According to HSE06, NiLa2Si3 (space group Pmm2, orthorhombic) has a calculated VBM–CBM gap of 0.0 eV.
At the HISS level, SrTiF6 (space group R-3m) (-0.75% biaxial strain in the (0001) plane) shows a calculated VBM–CBM gap of 7.6 eV.
According to WC, AlNiRuSc (space group F-43m, cubic) has a calculated VBM–CBM gap of 0.0 eV.
According to LDA, BaAgSi (space group P63/mmc) has a calculated VBM–CBM gap of 0.0 eV.
At the HISS level, Mn3Ir3CrV (space group P-6m2, hexagonal) (+1% uniaxial strain along [11-20]) shows a calculated VBM–CBM gap of 0.0 eV.
At the r²SCANh level, ordered In0.75Al0.25P0.5Sb0.5 (space group Cmm2, orthorhombic) shows a calculated VBM–CBM gap of 0.8 eV.
At the HSE06 level, SnPb4STe4 (space group R3m, rhombohedral) shows a calculated VBM–CBM gap of 0.7 eV.
According to GFN1-xTB (tight binding), B4P3Sb (space group P3m1) has a calculated VBM–CBM gap of 1.3 eV.